{"formula": "rhombohedral BaTiO3", "sg": "R3m", "case": "interstitial K", "xc": "DFT-r2SCAN", "K–O nearest-neighbour bond length for charge +1 [Å]": 2.19}
{"formula": "a-InGaZnO4 cooled at a rate of 270 × 10¹² K/s", "case": "Zn atom (bonded to 4 O; 2.38 Å from the defect) at interstitial H (charge +1; as a hydroxyl; nearest metals Ga at 2.4 Å, Zn at 2.4 Å, Zn at 2.6 Å, Zn at 2.9 Å and Zn at 3.2 Å)", "xc": "DFT-r2SCAN", "remark": "not checked against measurements; a learned potential made the glass; without the cell's charged background, about 0.2 eV higher per unit of positive charge; with the core hole its sign may differ", "initial-state Zn 1s core-level shift (CLS) from the mean Zn binding energy in the defect-free film [eV]": 0.23, "initial-state Zn 1s core-level shift (CLS) from the same atom's binding energy in the pristine structure [eV]": 0.36}
{"formula": "non-crystalline In–Ga–Zn oxide with [In]:[Ga]:[Zn] = 2:2:1", "case": "O atom (bonded to 1 In, 2 Ga and 1 Zn; 2.66 Å from the defect) at interstitial H (charge +1; as a hydroxyl; nearest metals Ga at 2.4 Å, In at 2.5 Å, Ga at 2.7 Å, Ga at 2.8 Å and In at 3.2 Å)", "xc": "DFT-r2SCAN", "remark": "such values missed their lab check; a learned potential made the glass; the sign means little, as η is near 1", "electric quadrupole coupling constant C_Q of the O-17 nucleus [MHz]": -3.82, "electric-field-gradient (EFG) asymmetry η": 0.92}
{"formula": "reaction Rh(acac)(cod)* + O* → Rh(cyclo[CH2CH2CHCHCH2CHCHCH])(acac)* + OH* on Rh(211)", "case": "acac: acetylacetonate, cod: 1,5-cyclooctadiene", "xc": "harmonic transition-state theory on r²SCAN+rVV10//rev-vdW-DF2", "remark": "the same calculation in rev-vdW-DF2 missed its lab check on barriers; the slab's lower magnetic state isn't used; further bonds break past the saddle", "log10(kf/s⁻¹) at 200 °C, per site at unit coverages": 0.3, "log10(kf/s⁻¹) at 300 °C, per site at unit coverages": 2.5, "log10(kf/s⁻¹) at 400 °C, per site at unit coverages": 4.1, "log10 of the reverse rate constant in s⁻¹ at 300 °C, per site at unit coverages": -13.0}
{"formula": "[SiF5(H2O)]− in water", "case": "octahedral, singlet", "xc": "B3LYP-D4/C-PCM with no outer waters", "minimum silicon-to-fluorine bond distance [Å]": 1.667, "longest Si–F bond distance [Å]": 1.688, "Si–O(water) bond distance [Å]": 2.010}
{"formula": "asymmetric 51.7° grain boundary (6 -8 5)/(2 0 -1) (Σ25) in fluorite NiSi2", "xc": "r²SCAN + Landauer transport", "remark": "this method missed its lab check on pure metals' clean boundaries", "specific resistance [fΩ m²]": 3.09, "1 − T̄ for electrons incident from the (6 -8 5) grain (T̄ = mean transmission probability) [%]": 64.2, "1 − T̄ for electrons incident from the (2 0 -1) grain (T̄ = mean transmission probability) [%]": 61.8, "areal Landauer conductance [×10¹⁵ S/m²]": 0.2037}
{"formula": "electron-induced ion-pair dissociation of gaseous Ru(CO)4(OH2) into H2O⁺ and Ru(CO)4⁻", "xc": "PBE0-D3(BJ)//ωB97X-D3(BJ)", "remark": "not checked against measurements", "thermochemical threshold at 0 K [eV]": 10.75}
{"formula": "aqueous Ge-Si scission with HF as the etching species (Ge(OH)3-SiH3 cluster for SiGe)", "case": "3 further explicit waters, etchant at 1 mol/L, associative path", "xc": "LC-ωPBE-D3(BJ)/SMD//B3LYP-D4", "remark": "this method missed its lab check; the change with temperature is unreliable; ωB97M-V's barriers for Ge and SiGe are far above those from measured etch rates", "common logarithm of the transition-state theory (TST) rate per bond per second in 1 molar etchant at 80 °C": -15.5}
{"formula": "rutile SnO2", "sg": "P42/mnm", "case": "C on O's site", "xc": "DFT-r2SCAN", "remark": "this charge state isn't settled", "C–O nearest-neighbour bond length for charge +6 [Å]": 1.27, "off-centre displacement of the C atom at charge +6 [Å]": 1.96, "C–O nearest-neighbour bond length for charge +4 [Å]": 1.30, "off-centre displacement of the C atom at charge +4 [Å]": 2.98, "C–O nearest-neighbour bond length for charge +3 [Å]": 1.29, "off-centre displacement of the C atom at charge +3 [Å]": 3.02}
{"formula": "O vacancy near the amorphous SiO2/amorphous InGaZnO4 interface", "case": "1.3 Å into the amorphous SiO2 from interface 2, total charge +1, reaction: among the atoms of Si-H-Si, a step that breaks In-O, Zn-O, Zn-O, O-Si and Si-H and forms In-O, Zn-O, Si-Si and O-H", "xc": "r²SCAN + harmonic transition-state theory", "remark": "one path at one site in one model; a more direct path may be much lower; only H's modes are counted; no tunnelling; not checked against measurements", "ratio of forward rate constants for H and D, kf(H)/kf(D), at 125 °C": 2.2, "ratio of forward rate constants for H and D, kf(H)/kf(D), at 400 °C": 1.7}
{"formula": "conversion of adsorbed (CH3)3CNH and adsorbed oxygen into adsorbed (CH3)3CN and adsorbed OH on Mo(110)", "xc": "harmonic transition-state theory on RPBE//rev-vdW-DF2", "log10(kf/s⁻¹) at 200 °C, per site at unit coverages": 3.2, "log10(kf/s⁻¹) at 300 °C, per site at unit coverages": 5.0, "log10(kf/s⁻¹) at 400 °C, per site at unit coverages": 6.2, "log10 of the reverse rate constant in s⁻¹ at 300 °C, per site at unit coverages": 5.0}
{"formula": "hydrogen interstitial (H_i) in the vicinity of the SiO2–4H-SiC(1-100) interface", "case": "2.0 Å into the 4H-SiC from interface 1, bonded to 1 C + 1 Si at charge +1, bonded to 1 C at charge -1", "xc": "DFT-HSE06", "remark": "one site in one model; a metastable level; this method missed its lab check; includes rebonding", "ε_vert(+1 → 0) − E_VBM of 4H-SiC [eV]": 2.71, "E(q = 0, geometry of q = +1) − E(q = 0, relaxed geometry) [eV]": 0.79, "ε_vert(0 → +1) − E_VBM of 4H-SiC [eV]": 0.98, "E(q = +1, geometry of q = 0) − E(q = +1, relaxed geometry) [eV]": 0.94, "ΔQ between the relaxed geometries of charge states +1 and 0 [amu^½ Å]": 2.9}
{"formula": "threefold-coordinated Si with two O and one Si neighbours and an unpaired dangling bond, near the SiO2/Si(111) interface", "case": "1.4 Å into the amorphous SiO2 from interface 1", "xc": "DFT-HSE06", "remark": "one site in one model", "integrated spin density in charge state -1 [μ_B]": 0.00, "closest-neighbor bond length of the Si atom, to O, charge state -1 [Å]": 1.708, "IAO partial charge on Si (charge state -1) [e]": 0.69, "largest atomic Hirshfeld spin population, on Si, charge state -1 [μ_B]": -0.12}
{"formula": "B2 LaZn", "case": "r2SCAN structure", "xc": "PBEsol + Boltzmann transport with a constant mean free path", "remark": "not checked against measurements; the lattice has imaginary phonons at 295 K in one or more functionals", "transverse ordinary magnetoresistance Δρ/ρ0 (three-axis mean, B × mean free path = 100 T·nm) [%]": 0.78, "transverse ordinary magnetoresistance Δρ/ρ0 (three-axis mean, B × mean free path = 1000 T·nm) [%]": 18, "longitudinal orbital magnetoresistance Δρ/ρ at Bℓ = 100 T nm, averaged over three axes [%]": 0.33, "longitudinal orbital magnetoresistance Δρ/ρ at Bℓ = 1000 T nm, averaged over three axes [%]": 4.9}
{"formula": "amorphous ternary oxide containing indium and gallium in a mole ratio of 2 to 1", "case": "In atom (bonded to 6 O at 2.10 to 2.24 Å), defect-free, quenched sample 1", "xc": "LAK on r²SCAN geometries", "remark": "such values missed their lab check, which had only other elements; a learned potential made the glass; the sign means little, as η is near 1", "nuclear quadrupole interaction constant C_Q(¹¹⁵In) [MHz]": 111}
{"formula": "otherwise H-covered Ge(110)", "case": "reaction SiHCl3(g) → SiHCl2* + Cl* (dissociative adsorption) at two bonded surface atoms (bare Ge and bare Ge), 1.36 nm² cell", "xc": "transition-state theory on rev-vdW-DF2//r²SCAN+rVV10", "remark": "r2SCAN+rVV10 missed its lab check on barriers", "lg(r/s⁻¹) per free surface site, gas → TS, 1 Torr, 300 °C": -1.9, "lg(r/s⁻¹) per free surface site, gas → TS, 1 Torr, 400 °C": -1.4, "lg(r/s⁻¹) per free surface site, gas → TS, 1 Torr, 500 °C": -1.1, "base-10 logarithm of the rate constant (s⁻¹) at 300 °C, with the adsorbed state as the initial state": 6.9, "base-10 logarithm of the rate constant (s⁻¹) at 400 °C, with the adsorbed state as the initial state": 7.6, "base-10 logarithm of the rate constant (s⁻¹) at 500 °C, with the adsorbed state as the initial state": 8.1}